Relaxed structures from a DFT study of Cl substituting for Ni at the coincidence interface of NiAl(110) with O-terminated α-quartz SiO2(0001)

They can include metastable forms and reference structures, such as a clean host or a free molecule. Learned potentials proposed many of the starting structures, and made any amorphous part.

A slab (Al92ClNi91O96Si40, net moment 2 μB), relaxed in r2SCAN with the first 54 atoms held:
320
Lattice="8.5906 0 0 0 20.2483 0 0 0 36.5" pbc="T T F"
Si 1.721 12.199 15.049
O 2.204 10.683 15.067
Si 1.805 7.101 15.336
Si 5.924 9.851 15.316
Si 1.688 17.089 15.341
Si 6.051 14.707 15.378
Si 6.151 19.43 15.353
Si 1.35 2.234 15.541
Si 5.831 4.633 15.468
O 5.475 0.411 16.125
O 1.165 8.38 16.137
O 6.087 8.532 16.229
O 5.422 11.062 16.289
O 6.557 13.489 16.318
O 2.344 15.921 16.283
O 1.01 3.581 16.354
O 2.326 6.003 16.386
O 5.229 15.69 16.383
O 0.728 17.831 16.438
O 6.41 18.176 16.367
O 6.87 3.853 16.504
Al 2.36 9.73 16.47
O 1.416 0.973 16.603
O 4.889 5.296 16.65
O 1.46 12.817 16.575
Al 8.49 4.444 17.481
Al 3.287 5 17.531
Al 5.874 12.322 17.498
Al 5.809 16.915 17.548
Al 3.006 16.685 17.829
Al 0.069 16.781 17.811
Al 0.117 0.612 17.944
Al 2.833 0.674 17.907
Al 5.644 0.659 17.853
Al 0.334 8.46 17.875
Al 0.188 12.48 17.932
Al 2.891 12.56 17.924
Ni 1.487 14.754 17.912
Al 5.774 8.43 17.958
Ni 4.417 14.513 18.017
Ni 7.367 14.653 18.017
Al 5.869 4.613 18.116
Ni 4.17 10.477 18.078
Ni 1.561 18.764 18.133
Ni 7.201 18.951 18.122
Ni 7.101 2.482 18.219
Ni 1.925 3.15 18.195
Ni 1.363 6.28 18.234
Ni 4.206 18.799 18.171
Ni 4.3 2.659 18.31
Ni 7.466 6.517 18.319
Ni 7.521 10.481 18.267
Ni 2.962 8.428 18.371
Ni 1.549 10.507 18.466
O 3.619 18.618 6.503
O 4.514 12.817 6.594
O 8.094 16.005 6.605
O 0.291 10.148 6.721
O 0.009 0.394 6.843
O 4.613 2.854 6.845
O 8.557 5.292 6.85
O 4.348 7.27 6.87
O 5.251 11.876 7.678
O 0.922 4.362 7.766
O 5.014 16.924 7.787
O 0.911 19.724 7.816
O 5.272 1.83 7.906
O 0.965 9.303 7.918
Si 7.527 16.323 8.05
Si 3.849 18.122 8.016
O 5.217 6.63 8.069
Si 4.05 12.869 8.143
Si 8.335 10.337 8.232
O 6.293 17.476 8.17
Si 8.287 0.369 8.429
Si 4.066 2.82 8.366
Si 8.296 5.2 8.44
Si 3.971 7.627 8.402
O 2.628 12.287 8.579
O 6.916 9.771 8.678
O 6.962 14.954 8.742
O 2.58 17.402 8.699
O 2.621 2.279 8.757
O 7.056 4.423 9.072
O 2.669 7.04 9.105
O 4.365 9.041 9.066
O 0.115 11.643 9.106
O 4.423 14.099 9.107
O 8.553 17.044 9.089
O 4.404 19.228 9.07
O 7.016 19.92 9.057
O 0.129 1.6 9.385
O 4.447 3.979 9.424
O 0.092 6.423 9.422
Si 5.734 9.573 9.749
Si 1.529 12.128 9.747
Si 5.807 14.618 9.795
Si 1.383 17.335 9.763
Si 5.695 19.638 9.929
Si 1.565 2.074 9.953
Si 5.846 4.386 10.13
Si 1.427 6.998 10.13
O 5.403 10.953 10.512
O 1.347 13.518 10.525
O 1.287 18.725 10.611
O 5.352 0.792 10.682
O 1.101 8.476 10.688
O 5.47 15.913 10.69
O 1.327 3.46 10.763
O 5.669 5.838 10.816
O 6.234 8.461 10.814
O 2.007 10.986 10.79
O 6.307 13.432 10.78
O 1.712 16.149 10.815
O 2.147 0.959 10.963
O 6 18.515 11.057
O 6.157 3.275 11.268
O 1.823 5.999 11.356
Si 1.655 9.666 11.636
Si 5.829 12.111 11.555
Si 1.588 14.736 11.551
Si 6.063 7.13 11.69
Si 5.788 17.074 11.746
Si 1.777 19.813 11.689
Si 5.725 1.824 11.849
Si 1.515 4.524 11.953
O 3.014 9.156 12.33
O 2.978 14.537 12.372
O 7.461 6.893 12.469
O 7.064 11.631 12.46
O 4.531 12.422 12.476
O 0.285 14.746 12.535
O 3.07 19.315 12.513
O 7.151 16.767 12.577
O 4.381 2.006 12.743
O 0.517 10.003 12.728
O 4.487 17.106 12.73
O 0.581 20.117 12.73
O 6.929 1.28 12.767
O 0.125 4.592 12.815
O 4.872 7.338 12.763
O 2.749 4.113 12.926
Si 3.886 13.626 13.338
Si 3.948 8.472 13.431
Si 8.174 15.881 13.443
Si 8.122 11.023 13.493
Si 3.876 18.368 13.533
Si 8.121 0.66 13.641
Si 8.047 5.869 13.561
Si 3.683 3.058 13.719
O 0.822 16.733 14.042
O 4.851 9.607 14.132
O 5.101 14.361 14.113
O 5.176 19.107 14.118
O 0.359 12.251 14.18
O 0.23 1.899 14.435
O 0.664 6.548 14.374
O 4.874 3.826 14.499
O 2.901 13.115 14.5
O 6.825 5.526 14.576
O 3.068 7.731 14.57
O 7.354 10.218 14.66
O 7.588 19.859 14.744
O 2.796 2.309 14.84
O 7.402 15.331 14.755
O 2.925 17.974 14.787
Ni 7.178 16.694 19.722
Ni 4.48 12.616 19.767
Ni 7.212 12.614 19.819
Ni 4.453 16.679 19.778
Ni 7.22 0.534 19.927
Al 0.118 14.623 19.896
Al 2.963 14.638 19.866
Al 5.855 14.648 19.894
Ni 1.523 16.652 19.852
Ni 1.518 0.435 19.989
Ni 4.359 0.491 19.998
Al 0.16 2.539 19.959
Ni 7.341 4.529 20.023
Ni 4.296 4.555 20.011
Al 5.81 6.528 20.04
Al 2.991 6.613 20.008
Ni 7.273 8.547 19.997
Al 5.838 10.587 19.977
Ni 1.551 12.59 20.011
Al 0.062 18.7 19.997
Al 5.8 18.743 20.001
Al 5.794 2.545 20.129
Ni 1.558 4.578 20.138
Ni 4.519 8.582 20.131
Al 2.92 18.688 20.066
Al 2.913 2.476 20.176
Al 0.158 6.571 20.217
Ni 1.482 8.594 20.249
Al 0.077 10.593 20.235
Al 3.061 10.554 20.165
Al 5.829 12.634 21.94
Ni 1.533 14.634 21.869
Ni 7.252 14.65 21.913
Ni 4.421 14.657 21.871
Al 0.073 16.661 21.916
Al 2.968 16.658 21.913
Al 5.837 16.677 21.916
Al 0.081 0.471 22.006
Al 5.822 0.473 22.027
Ni 7.287 2.497 22.02
Al 0.079 12.638 22.005
Al 3.019 12.63 21.973
Ni 1.493 18.678 22.04
Ni 4.399 18.675 22.025
Ni 7.244 18.696 22.033
Al 2.941 0.457 22.059
Ni 1.484 2.495 22.087
Ni 4.384 2.495 22.087
Al 0.104 4.527 22.114
Al 2.965 4.53 22.121
Al 5.83 4.519 22.068
Ni 4.41 6.534 22.06
Ni 7.233 6.521 22.093
Ni 1.589 6.557 22.139
Al 3.003 8.567 22.134
Al 5.867 8.558 22.105
Ni 1.57 10.608 22.133
Ni 4.46 10.594 22.103
Ni 7.208 10.618 22.106
Al 0.078 8.57 22.156
Al 2.957 14.652 23.879
Al 5.833 14.655 23.93
Ni 7.259 0.468 24.047
Ni 1.565 12.608 24.006
Ni 4.425 12.607 24.038
Ni 7.227 12.624 24.032
Al 0.103 14.648 23.95
Ni 1.53 16.682 23.964
Ni 4.394 16.689 23.972
Ni 7.246 16.674 24.024
Al 0.087 18.693 24.041
Ni 1.502 0.482 24.075
Ni 4.398 0.476 24.062
Al 0.086 2.514 24.096
Al 2.947 2.504 24.091
Al 5.843 2.501 24.081
Ni 1.528 4.546 24.149
Ni 4.415 4.507 24.13
Al 5.823 6.543 24.139
Al 0.103 6.555 24.127
Ni 4.427 8.571 24.135
Ni 7.264 8.574 24.148
Al 0.099 10.605 24.098
Al 2.993 10.597 24.1
Al 5.843 10.607 24.12
Al 2.958 18.703 24.052
Al 5.813 18.694 24.057
Ni 7.254 4.534 24.158
Al 2.999 6.551 24.15
Ni 1.54 8.579 24.161
Ni 4.319 14.674 25.812
Ni 1.593 14.643 25.911
Al 0.103 12.641 26.001
Ni 7.28 14.667 25.954
Al 0.12 16.666 26.017
Al 2.967 16.698 26.015
Al 0.083 0.482 26.075
Al 2.947 0.49 26.064
Al 5.839 0.485 26.062
Ni 1.523 2.514 26.101
Ni 4.392 2.523 26.085
Ni 7.264 2.526 26.105
Al 2.968 4.537 26.145
Ni 1.565 6.58 26.127
Ni 7.248 6.569 26.133
Al 2.995 8.596 26.141
Al 5.832 8.598 26.142
Ni 1.534 10.6 26.094
Ni 4.426 10.615 26.085
Ni 7.266 10.643 26.114
Al 3.017 12.62 26.083
Al 5.777 16.632 26.067
Ni 1.503 18.702 26.076
Ni 4.396 18.724 26.131
Ni 7.256 18.667 26.063
Al 5.82 4.539 26.182
Al 0.11 4.565 26.185
Ni 4.405 6.573 26.21
Al 0.102 8.567 26.185
Al 5.796 12.697 26.182
Ni 5.612 14.601 27.813
Ni 4.378 0.5 27.94
Ni 1.534 12.627 27.901
Al 0.255 14.613 27.931
Ni 1.526 0.484 27.993
Ni 7.261 0.464 27.986
Ni 7.348 12.717 28.037
Al 3.078 14.6 28.033
Ni 7.254 16.594 27.975
Ni 1.55 16.7 27.999
Ni 4.329 16.697 27.984
Ni 1.566 4.497 28.068
Ni 0.113 6.491 28.106
Ni 1.569 8.65 28.088
Ni 4.41 8.684 28.075
Ni 7.243 8.694 28.095
Al 5.823 2.442 28.161
Al 0.102 2.482 28.222
Al 2.967 2.498 28.219
Ni 7.254 4.495 28.15
Ni 4.36 4.591 28.157
Al 5.922 6.666 28.229
Al 0.116 10.695 28.21
Al 2.973 10.675 28.153
Al 5.855 10.704 28.167
Al 0.083 18.716 28.178
Al 2.932 18.747 28.197
Al 5.857 18.719 28.199
Al 2.881 6.602 28.268
Al 6.87 14.539 29.678
Al 0.097 8.019 29.791
Al 0.126 16.473 29.879
Al 5.82 4.538 29.983
Cl 4.522 18.029 30.072

A slab (Al92Ni92O96Si40, net moment 2.3 μB), relaxed in r2SCAN with the first 54 atoms held:
320
Lattice="8.5906 0 0 0 20.2483 0 0 0 36.5" pbc="T T F"
Si 1.721 12.199 15.049
O 2.204 10.683 15.067
Si 1.805 7.101 15.336
Si 5.924 9.851 15.316
Si 1.688 17.089 15.341
Si 6.051 14.707 15.378
Si 6.151 19.43 15.353
Si 1.35 2.234 15.541
Si 5.831 4.633 15.468
O 5.475 0.411 16.125
O 1.165 8.38 16.137
O 6.087 8.532 16.229
O 5.422 11.062 16.289
O 6.557 13.489 16.318
O 2.344 15.921 16.283
O 1.01 3.581 16.354
O 2.326 6.003 16.386
O 5.229 15.69 16.383
O 0.728 17.831 16.438
O 6.41 18.176 16.367
O 6.87 3.853 16.504
Al 2.36 9.73 16.47
O 1.416 0.973 16.603
O 4.889 5.296 16.65
O 1.46 12.817 16.575
Al 8.49 4.444 17.481
Al 3.287 5 17.531
Al 5.874 12.322 17.498
Al 5.809 16.915 17.548
Al 3.006 16.685 17.829
Al 0.069 16.781 17.811
Al 0.117 0.612 17.944
Al 2.833 0.674 17.907
Al 5.644 0.659 17.853
Al 0.334 8.46 17.875
Al 0.188 12.48 17.932
Al 2.891 12.56 17.924
Ni 1.487 14.754 17.912
Al 5.774 8.43 17.958
Ni 4.417 14.513 18.017
Ni 7.367 14.653 18.017
Al 5.869 4.613 18.116
Ni 4.17 10.477 18.078
Ni 1.561 18.764 18.133
Ni 7.201 18.951 18.122
Ni 7.101 2.482 18.219
Ni 1.925 3.15 18.195
Ni 1.363 6.28 18.234
Ni 4.206 18.799 18.171
Ni 4.3 2.659 18.31
Ni 7.466 6.517 18.319
Ni 7.521 10.481 18.267
Ni 2.962 8.428 18.371
Ni 1.549 10.507 18.466
O 3.614 18.617 6.506
O 4.515 12.811 6.595
O 8.086 16.006 6.603
O 0.291 10.146 6.721
O 0.01 0.389 6.844
O 4.612 2.852 6.845
O 8.558 5.289 6.851
O 4.349 7.271 6.87
O 5.253 11.871 7.679
O 0.923 4.36 7.768
O 5.014 16.924 7.784
O 0.912 19.72 7.818
O 5.273 1.828 7.907
O 0.966 9.302 7.918
Si 7.526 16.321 8.05
Si 3.848 18.12 8.018
O 5.217 6.629 8.068
Si 4.051 12.864 8.144
Si 8.336 10.335 8.233
O 6.292 17.474 8.17
Si 8.288 0.365 8.43
Si 4.067 2.818 8.366
Si 8.297 5.199 8.442
Si 3.971 7.626 8.402
O 2.63 12.283 8.58
O 6.918 9.767 8.679
O 6.963 14.952 8.745
O 2.582 17.397 8.704
O 2.622 2.276 8.758
O 7.057 4.422 9.074
O 2.669 7.039 9.105
O 4.365 9.04 9.067
O 0.115 11.642 9.105
O 4.425 14.095 9.107
O 8.553 17.041 9.09
O 4.404 19.225 9.072
O 7.015 19.918 9.058
O 0.13 1.597 9.386
O 4.447 3.978 9.424
O 0.093 6.422 9.422
Si 5.735 9.573 9.75
Si 1.528 12.127 9.748
Si 5.807 14.617 9.796
Si 1.381 17.333 9.765
Si 5.695 19.637 9.931
Si 1.565 2.072 9.954
Si 5.845 4.386 10.131
Si 1.428 6.997 10.13
O 5.404 10.955 10.51
O 1.347 13.519 10.521
O 1.285 18.726 10.609
O 5.352 0.792 10.682
O 1.103 8.476 10.689
O 5.466 15.915 10.686
O 1.327 3.46 10.761
O 5.668 5.838 10.815
O 6.232 8.462 10.817
O 2.005 10.987 10.794
O 6.305 13.435 10.786
O 1.709 16.151 10.822
O 2.147 0.958 10.966
O 6 18.515 11.061
O 6.155 3.275 11.27
O 1.824 5.997 11.357
Si 1.656 9.665 11.637
Si 5.831 12.109 11.556
Si 1.59 14.734 11.552
Si 6.063 7.129 11.691
Si 5.789 17.072 11.746
Si 1.779 19.811 11.689
Si 5.727 1.822 11.849
Si 1.516 4.522 11.953
O 3.017 9.154 12.327
O 2.983 14.532 12.366
O 7.462 6.89 12.467
O 7.069 11.626 12.456
O 4.535 12.415 12.481
O 0.291 14.74 12.54
O 3.073 19.309 12.507
O 7.155 16.76 12.57
O 4.385 2.002 12.747
O 0.521 9.999 12.732
O 4.492 17.102 12.734
O 0.586 20.113 12.735
O 6.934 1.277 12.762
O 0.127 4.59 12.816
O 4.874 7.336 12.766
O 2.751 4.109 12.922
Si 3.888 13.623 13.338
Si 3.949 8.471 13.431
Si 8.176 15.878 13.443
Si 8.123 11.021 13.493
Si 3.878 18.366 13.533
Si 8.124 0.659 13.641
Si 8.048 5.867 13.561
Si 3.684 3.056 13.72
O 0.822 16.733 14.042
O 4.851 9.607 14.132
O 5.101 14.36 14.114
O 5.176 19.108 14.118
O 0.358 12.25 14.18
O 0.23 1.899 14.435
O 0.664 6.548 14.374
O 4.873 3.827 14.5
O 2.899 13.116 14.498
O 6.826 5.525 14.576
O 3.068 7.731 14.569
O 7.354 10.218 14.659
O 7.587 19.859 14.744
O 2.796 2.309 14.84
O 7.401 15.331 14.754
O 2.925 17.974 14.786
Ni 7.178 16.694 19.723
Ni 4.482 12.614 19.763
Ni 7.212 12.614 19.821
Ni 4.453 16.678 19.779
Ni 7.221 0.535 19.926
Al 0.117 14.622 19.897
Al 2.964 14.637 19.868
Al 5.855 14.647 19.896
Ni 1.523 16.651 19.852
Ni 1.518 0.439 19.988
Ni 4.359 0.493 19.996
Al 0.159 2.541 19.963
Ni 7.339 4.529 20.026
Ni 4.299 4.556 20.017
Al 5.812 6.529 20.041
Al 2.99 6.614 20.008
Ni 7.273 8.547 19.998
Al 5.838 10.588 19.98
Ni 1.55 12.59 20.014
Al 0.065 18.701 19.988
Al 5.798 18.744 19.993
Al 5.794 2.546 20.132
Ni 1.559 4.579 20.142
Ni 4.519 8.582 20.132
Al 2.919 18.689 20.059
Al 2.914 2.48 20.178
Al 0.158 6.571 20.218
Ni 1.482 8.595 20.249
Al 0.077 10.594 20.236
Al 3.061 10.556 20.167
Al 5.828 12.636 21.944
Ni 1.532 14.635 21.871
Ni 4.42 14.661 21.876
Ni 7.253 14.651 21.916
Al 0.073 16.661 21.913
Al 2.968 16.658 21.911
Al 5.837 16.677 21.914
Al 0.083 0.475 22.006
Al 5.821 0.477 22.021
Ni 7.285 2.498 22.029
Al 0.079 12.639 22.01
Al 3.018 12.632 21.977
Ni 1.492 18.68 22.021
Ni 4.398 18.675 22.007
Ni 7.246 18.699 22.006
Al 2.943 0.461 22.054
Ni 1.487 2.498 22.094
Ni 4.385 2.497 22.097
Al 0.104 4.528 22.118
Al 2.967 4.533 22.127
Al 5.829 4.521 22.075
Ni 4.41 6.54 22.055
Ni 7.233 6.523 22.096
Ni 1.589 6.559 22.141
Al 3.002 8.57 22.135
Al 5.867 8.561 22.106
Ni 1.569 10.609 22.135
Ni 4.459 10.598 22.108
Ni 7.209 10.62 22.111
Al 0.078 8.571 22.158
Al 2.951 14.654 23.88
Al 5.833 14.655 23.931
Ni 7.251 0.473 24.043
Ni 1.562 12.609 24.017
Ni 4.423 12.61 24.048
Ni 7.227 12.625 24.041
Al 0.104 14.648 23.959
Ni 1.53 16.68 23.963
Ni 4.393 16.693 23.98
Ni 7.248 16.667 24.016
Al 0.089 18.694 24.012
Al 2.953 18.703 24.024
Al 5.823 18.695 24.02
Ni 1.516 0.488 24.072
Ni 4.397 0.48 24.056
Al 0.087 2.516 24.102
Al 2.952 2.503 24.105
Al 5.84 2.5 24.096
Ni 4.415 4.506 24.139
Al 5.822 6.543 24.14
Al 0.102 6.554 24.13
Ni 4.427 8.573 24.135
Ni 7.262 8.575 24.15
Al 0.098 10.606 24.105
Al 2.991 10.598 24.104
Al 5.842 10.609 24.124
Ni 1.53 4.546 24.155
Ni 7.254 4.534 24.166
Al 2.999 6.55 24.152
Ni 1.54 8.578 24.162
Ni 4.311 14.672 25.802
Ni 1.599 14.649 25.931
Al 0.102 12.641 26.012
Ni 7.277 14.663 25.962
Al 0.117 16.663 26.015
Al 2.977 16.697 26.037
Ni 1.499 18.7 26.038
Ni 4.403 18.709 26.016
Ni 7.266 18.672 26.013
Al 0.086 0.483 26.053
Al 2.963 0.478 26.089
Al 5.829 0.474 26.083
Ni 1.527 2.509 26.112
Ni 4.392 2.49 26.127
Ni 7.263 2.521 26.115
Al 2.972 4.53 26.15
Ni 1.565 6.576 26.132
Ni 7.246 6.566 26.136
Al 2.995 8.594 26.143
Al 5.83 8.596 26.143
Ni 1.533 10.6 26.101
Ni 4.425 10.616 26.089
Ni 7.261 10.645 26.119
Al 3.014 12.621 26.093
Al 5.778 16.626 26.076
Al 5.817 4.531 26.188
Al 0.11 4.563 26.193
Ni 4.405 6.568 26.209
Al 0.101 8.566 26.186
Al 5.787 12.707 26.199
Ni 5.586 14.654 27.818
Ni 1.538 12.627 27.913
Al 0.248 14.6 27.945
Ni 1.482 0.499 27.984
Ni 7.308 0.478 27.976
Ni 7.333 12.723 28.045
Al 3.092 14.63 28.043
Ni 7.268 16.573 28
Ni 1.526 16.663 28.017
Ni 4.388 0.452 28.062
Ni 1.576 4.495 28.074
Ni 0.114 6.486 28.11
Ni 1.567 8.649 28.089
Ni 4.408 8.679 28.077
Ni 7.243 8.69 28.096
Ni 4.369 16.778 28.091
Al 0.089 18.705 28.14
Al 2.851 18.715 28.064
Al 5.947 18.682 28.06
Al 5.825 2.43 28.17
Al 0.103 2.502 28.231
Al 2.969 2.482 28.229
Ni 7.245 4.495 28.159
Ni 4.358 4.575 28.166
Al 5.918 6.661 28.231
Al 0.11 10.699 28.213
Al 2.972 10.67 28.157
Al 5.853 10.699 28.173
Al 2.885 6.6 28.271
Al 6.847 14.553 29.683
Ni 4.404 18.878 29.686
Al 0.098 8.017 29.792
Al 0.112 16.469 29.919
Al 5.815 4.532 29.994
